Simulation summary

Calculations on a single Au atom adsorbed at a close-packed step of Ag(100) with RPBE (remark: the same calculation in r2SCAN+rVV10 missed its lab check on barriers) yield an E_d on the upper terrace (hop mechanism) of 0.447 eV, an activation energy for adatom hopping along the foot of the step of 0.266 eV, a step-descent barrier by hopping, from the upper step edge of 0.467 eV, an additional step-edge barrier for hopping down, taken as descent saddle energy minus terrace saddle energy of 0.066 eV, a step-down diffusion barrier via atomic exchange, relative to the upper-edge site of 0.468 eV and an ES barrier for descent by exchange, E_saddle(step) − E_saddle(terrace) of 0.066 eV.

Calculations on a single Cr adatom at a B step (with a triangular microfacet) of Pt(111) with RPBE (remark: the same calculation in r2SCAN+rVV10 missed its lab check on barriers) yield an E_d on the upper terrace (hop mechanism) of 0.156 eV, an activation energy for adatom hopping along the foot of the step of 0.329 eV, a step-down diffusion barrier via atomic exchange, relative to the upper-edge site of 0.380 eV and an ES barrier for descent by exchange, E_saddle(step) − E_saddle(terrace) of 0.286 eV.